Calculated properties

one H₂O molecule on free-standing graphene with a hexagonal pore made by removing one C6 ring, dissociated and chemically bound to the sheet by HSE06-D3(BJ) on r2SCAN+rVV10 geometries (remark: one such state, which may not be the lowest) => largest antiparallel local magnetic moment (magnitude, within the PAW sphere) 0.56 μB, maximum atomic magnetic moment, absolute value integrated over the PAW sphere 0.56 μB
one S atom on free-standing graphene with a six-atom hole (one ring), where it lands by HSE06-D3(BJ) on r2SCAN+rVV10 geometries => largest antiparallel local magnetic moment (magnitude, within the PAW sphere) 0.57 μB, maximum atomic magnetic moment, absolute value integrated over the PAW sphere 0.57 μB